Calculated properties

[HSE06 on r2SCAN+rVV10 geometries] O_N–V_Ga complex at the 180° domain wall parallel to (21-30) in wz-GaN, an IDB* with a kink every 2½ cells, whose step moves those kinks, charge -2, defect at (0.333, 0.667, 0) and (-0.333, 0.333, 0) of the non-polar parent's cell, one defect per 87 Å² of wall (remark: not checked against measurements): total barrier to moving the same area of domain wall with no defect present = 1.137 eV
[r2SCAN+rVV10] Li_Zn at the 180° (11-20) domain wall in wurtzite ZnO, the armchair inversion boundary, charge -1, one defect per 116 Å² of wall, wall moving held flat (remark: not checked against measurements): total barrier to moving the same area of domain wall with no defect present = 0.975 eV
[HSE06 on r2SCAN+rVV10 geometries] Ta(Hf) substitutional point defect at the 180° domain wall with (010) wall plane in FE orthorhombic Pca2_1 Hf0.5Zr0.5O2, with the tetragonal pattern kept and the polar layers in register, cations ordered in planes that alternate along c, charge +1, defect at (0, 0, 0) of the non-polar parent's cell, one defect per 53 Å² of wall, wall moving with oxygen staying in its cation tetrahedron (remark: not checked against measurements): total barrier to moving the same area of domain wall with no defect present = 0.145 eV
[r2SCAN on r2SCAN+rVV10 geometries] Al in place of Hf paired with a vacancy of O at the 180° domain wall on (100) in polar orthorhombic (Pca21) Hf0.5Zr0.5O2, with the tetragonal pattern reversed and the polar layers in register, cations ordered in planes that alternate along c, charge +1, defect at (0, 0, 0) and (0.25, -0.25, -0.25) of the non-polar parent's cell, 3-fold O site, one defect per 51 Å² of wall, wall moving with oxygen crossing the cation plane (remark: not checked against measurements): total barrier to moving the same area of domain wall with no defect present = 0.105 eV
[HSE06 on r2SCAN+rVV10 geometries] substitutional Sr on the Hf site with a paired O vacancy at the 180° domain boundary on the (010) plane in polar Pca2₁ Hf0.5Zr0.5O2, with the tetragonal pattern kept and the polar layers in register, cations ordered in planes that alternate along c, charge 0, defect at (0, 0, 0) and (0.25, -0.25, 0.25) of the non-polar parent's cell, 3-fold O site, one defect per 53 Å² of wall, wall moving with oxygen staying in its cation tetrahedron (remark: not checked against measurements): total barrier to moving the same area of domain wall with no defect present = 0.145 eV
[r2SCAN on r2SCAN+rVV10 geometries] La(Hf) substitutional point defect at the 180° domain wall with (010) wall plane in FE orthorhombic Pca2_1 Hf0.5Zr0.5O2, with the tetragonal pattern kept and the polar layers in register, cations ordered in planes that alternate along c, at -2% biaxial strain across the polar axis, charge -1, defect at (0, 0, 0) of the non-polar parent's cell, one defect per 53 Å² of wall, wall moving with oxygen staying in its cation tetrahedron (remark: not checked against measurements): total barrier to moving the same area of domain wall with no defect present = 0.078 eV
[r2SCAN on r2SCAN+rVV10 geometries] Sc_Al–V_N complex at the 180° (10-10) domain wall in wurtzite AlN, the zigzag inversion boundary IDB*, charge +1, defect at (0.333, 0.667, 0) and (0.333, 0.667, -0.5) of the non-polar parent's cell, one defect per 93 Å² of wall, wall moving held flat (remark: not checked against measurements): total barrier to moving the same area of domain wall with no defect present = 3.110 eV
[r2SCAN+rVV10] N in place of O at the 180° domain wall on (100) in tetragonal BaTiO3, with a and b clamped to SrTiO3, charge -1, defect at (0.5, 0.5, 0) of the non-polar parent's cell, one defect per 65 Å² of wall, wall moving held flat (remark: not checked against measurements): total barrier to moving the same area of domain wall with no defect present = 0.296 eV